{"compound": "a-HfO₂ with a surface OH coverage of 6.7 per nm²", "system": "reaction Hf(NMe2)4 → HfC8H24N4(H)* (in which the surface's O-H bond parts, with what it took from the surface in brackets; Hf(NMe2)4 = tetrakis(dimethylamido)hafnium) at a full inhibitor layer of FC6H4NH2 (bound by FC6H4NH2 + OH* → C6H5NF* + H2O; 3.3 per nm²), A = 1.19 nm², P = 10 Pa", "method": "transition-state theory on ωB97M-V//r2SCAN+rVV10", "remark": "not checked against measurements; one patch of a glass that a learned potential made; the product can fall back, so it assumes a further step that takes 1 s; with estimated vibrations", "log10 of the net rate per site in s⁻¹ at 150 °C, ignoring competing reactions": -12.4, "log10 of the net rate per site in s⁻¹ at 250 °C, ignoring competing reactions": -14.0, "log10 of the net rate per site in s⁻¹ at 350 °C, ignoring competing reactions": -15.1}